Calculated properties

ordered Ti₀.₅Hf₀.₅Se₂ in P3̄m1 by rev-vdW-DF2 → lattice parameter a 3.635 Å, c lattice constant 12.12 Å
SnCs₂Cl₆ in I4/mmm by GGA-PBEsol → lattice parameter a 7.303 Å, c lattice constant 10.32 Å, density 3.602 g/cm^3, nearest-neighbor distance averaged over all atoms 2.716 Å, Sn–neighbour distance averaged over the 6 closest atoms 2.449 Å
ordered Al₀.₇₅Ga₀.₂₅N in Pm3̄m, O_N (next to 6 Al), 1 out of 16 by GGA-PBEsol → lattice parameter a 4.120 Å, mean dopant-site bond length (CN = 6) 2.120 Å, lattice volume change on a per-atom basis 1.875 %
PbSrBa₂O in P4/mmm, Zr_Sr, biaxial ε∥ = +3.6% on (001), 16.7% Zr by GGA-PBE → lattice parameter a 5.704 Å, c lattice constant 5.131 Å, mean dopant-site bond length (CN = 2) 2.068 Å, lattice volume change on a per-atom basis -0.490 %
Co₂PdSi₆ in P3̄m1 by r2SCAN meta-GGA → lattice parameter a 3.780 Å, c lattice constant 9.832 Å
B₃NP₂ in Imm2 by r2SCAN meta-GGA → lattice parameter a 3.009 Å, cell length b 9.035 Å, c lattice constant 4.244 Å, density 3.119 g/cm^3, nearest-neighbor distance averaged over all atoms 1.724 Å, closest atom–atom distance 1.584 Å
Cd4Se3S in Pm-3m, In substituting for Cd (next to 6 Se), 6.25% In by r2SCAN meta-GGA → lattice parameter a 5.642 Å, mean dopant-site bond length (CN = 6) 2.777 Å, lattice volume change on a per-atom basis 0.288 %
rock-salt BaTe in Fm-3m by GGA-PBE → lattice parameter a 7.089 Å, density 4.940 g/cm^3, nearest-neighbor distance averaged over all atoms 3.544 Å, closest atom–atom distance 3.544 Å [experiment: a = 7.004 Å (cubic, 298 K), density 5.13 g/cm³ (298 K)]
Si₄GeC₃ in P4̄3m, N_Ge, 1 out of 4 by GGA-PBE → lattice parameter a 4.593 Å, mean dopant-site bond length (CN = 4) 1.940 Å, lattice volume change on a per-atom basis -5.803 %
Sn3N4 in I41/amd by r2SCAN meta-GGA → lattice parameter a 6.397 Å, c lattice constant 9.042 Å
In2AlP2As in I-4m2 by GGA-PBEsol → lattice parameter a 4.104 Å, c lattice constant 17.41 Å, density 4.455 g/cm^3, nearest-neighbor distance averaged over all atoms 2.484 Å, Al–neighbour distance averaged over the 4 closest atoms 2.405 Å
Sn₃Zn₂HgP₆ in P4̄m2, Ga_Sn (site 2 of 2), 1 out of 6 by GGA-PBE → lattice parameter a 4.036 Å, c lattice constant 17.47 Å, mean dopant-site bond length (CN = 4) 2.414 Å, lattice volume change on a per-atom basis -2.119 %
Ge₅Si₉ in Imm2, P_Si (site 5 of 9), doped with 5.56% phosphorus by GGA-PBEsol → lattice parameter a 3.897 Å, cell length b 3.894 Å, c lattice constant 38.42 Å, mean dopant-site bond length (CN = 4) 2.374 Å, lattice volume change on a per-atom basis -0.555 %
ordered W₀.₅Mo₀.₅SSe in P6̄m2, Ga_W, 1 out of 4 by PBE+D3(BJ) → lattice parameter a 3.252 Å, c lattice constant 12.32 Å, mean dopant-site bond length (CN = 6) 2.558 Å, lattice volume change on a per-atom basis 1.769 %
FeSi2 in P4/mmm by GGA-PBE → lattice parameter a 2.703 Å, c lattice constant 5.139 Å [experiment: a = 2.679, c = 5.12 Å (tetragonal, in equilibrium with high-Si phase)]
PtCs₂Cl₃F₃ in Fmm2 by r2SCAN meta-GGA → lattice parameter a 9.217 Å, cell length b 10.36 Å, c lattice constant 9.881 Å
TiWCP in P-6m2, O substituting for P (next to 6 Ti), 1 in 8 by GGA-PBE → lattice parameter a 3.181 Å, c lattice constant 11.28 Å, mean dopant-site bond length (CN = 6) 2.410 Å, lattice volume change on a per-atom basis -1.663 %
ScHf5 in P-62m, Nb substituting for Sc, 1 in 6 by GGA-PBEsol → lattice parameter a 5.471 Å, c lattice constant 4.979 Å, mean dopant-site bond length (CN = 12) 3.103 Å, lattice volume change on a per-atom basis -0.627 %
ordered GaSe₀.₂₅S₀.₇₅ in P3m1, Ge_Ga (site 2 of 4), 1 out of 16 by PBE+D3(BJ) → lattice parameter a 3.667 Å, c lattice constant 15.57 Å, mean dopant-site bond length (CN = 4) 2.461 Å, lattice volume change on a per-atom basis 0.662 %
rutile VO₂ in P4₂/mnm by DFT-LDA → lattice parameter a 4.534 Å, c lattice constant 2.723 Å [experiment: a = 4.53, c = 2.869 Å (rutile, high-temperature tetragonal phase)]
ordered W₀.₅Mo₀.₅Te₂ in P2₁/m by PBE+D3(BJ) → lattice parameter a 6.292 Å, cell length b 3.477 Å, c lattice constant 13.36 Å, conventional-cell β 93.61 °
ordered Sn₀.₅Si₀.₅O₂ in Cmmm by r2SCAN meta-GGA → lattice parameter a 6.250 Å, cell length b 6.422 Å, c lattice constant 2.945 Å
ordered In₀.₅Ga₀.₅P₀.₂₅As₀.₇₅ in R3m by GGA-PBE → lattice parameter a 4.179 Å, c lattice constant 41.14 Å
CoMnLi₂As₂ in P4̄m2, Cd_Li, 1 out of 8 by GGA-PBE (remark: doubtful) → lattice parameter a 3.840 Å, c lattice constant 6.269 Å, mean dopant-site bond length (CN = 9) 2.853 Å, lattice volume change on a per-atom basis 2.388 %
InGa3As4 in Amm2, Hg substituting for In, 1 in 4 by r2SCAN meta-GGA → lattice parameter a 4.058 Å, cell length b 8.179 Å, c lattice constant 11.62 Å, mean dopant-site bond length (CN = 4) 2.581 Å, lattice volume change on a per-atom basis -0.229 %
MoSn3O8 in Cmmm, P substituting for O (site 1 of 3), 6.25% P by GGA-PBEsol → lattice parameter a 6.885 Å, cell length b 6.774 Å, c lattice constant 6.584 Å, mean dopant-site bond length (CN = 3) 2.419 Å, lattice volume change on a per-atom basis 6.203 %
Ta₂ScYO₈ in P2, N_O (next to 1 Ta), 1 out of 16 by GGA-PBE → lattice parameter a 4.979 Å, cell length b 5.818 Å, c lattice constant 5.254 Å, mean dopant–nearest-neighbour distance 1.977 Å, lattice volume change on a per-atom basis 1.047 %
B20 RhSi in P2₁3 by GGA-PBE → lattice parameter a 4.719 Å [experiment: a = 4.69 Å (B20)]
Hf5CN4 in I4/m by r2SCAN meta-GGA → lattice parameter a 7.181 Å, c lattice constant 4.527 Å, density 13.66 g/cm^3, nearest-neighbor distance averaged over all atoms 2.252 Å, N–neighbour distance averaged over the 6 closest atoms 2.273 Å
CuAu-I ordered InGaAs2 in P-4m2, Ge substituting for As, 12.5% Ge by GGA-PBE → lattice parameter a 4.207 Å, c lattice constant 6.030 Å, mean dopant-site bond length (CN = 4) 2.559 Å, lattice volume change on a per-atom basis 0.165 %
Sn₂Pt₂FeMo in R3m, Au_Pt (next to 3 Fe, 1 Mo and 4 Sn), 1 out of 8 by GGA-PBE → lattice parameter a 4.372 Å, c lattice constant 21.82 Å, mean dopant-site bond length (CN = 8) 2.733 Å, lattice volume change on a per-atom basis 0.814 %
ordered Sn₀.₅Ge₀.₅ in P3m1 by GGA-PBE → lattice parameter a 4.382 Å, c lattice constant 14.48 Å